Calculated properties

bare (0001) face of ruthenium, reaction Ru(C6H6)(chd) → C12H13Ru* + H* (by C-H scission; Ru(C6H6)(chd) = (benzene)(1,3-cyclohexadiene)ruthenium) at a full inhibitor layer of bis(dimethylamino)dimethylsilane (bound by SiMe2(NMe2)2 → SiC6H17N2* + ½ H2; 1.9 per nm²), 1.57 nm² of surface per supercell / r²SCAN+rVV10 (remark: not checked against measurements; an unconfirmed saddle; the inhibitors move aside, over an unknown barrier) / transition-state energy (relative to the separated reactants): 0.17 eV / activation barrier (from the adsorbed state): 0.95 eV / shift of the transition-state energy by the inhibitor (inhibited less uninhibited surface, each at its best site): 3.29 eV